Computed values

With PET-OMat-S (machine-learned potential), we obtain for a neutral As_i center in tetragonal As3 Cu4 Ge1 Sr2 in P-4m2, #115 (30-atom cell, from the pure elements) an E_f of 2.82 eV. Calculations on a (010) surface slab of Ga1 Ni2 P1 (about 8 Å thick (on the ordered crystal's own axes)) with HSE06 yield a near-Fermi-level density of states (DOS, window half-width ≈ 0.2 eV) of 0.379 states/eV per atom. With MS-B86bl, we obtain for a Zr_Nb center in tetragonal Nb1 Sc2 Si2 in P4/mbm, #127 (1 in 6) (remark: doubtful: it includes the strain energy of another functional's geometry) a substitution energy E_sub of -0.24 eV. With r2SCAN, we obtain for CaBiSbO4 in C2/m a computed bandgap of 2.33 eV.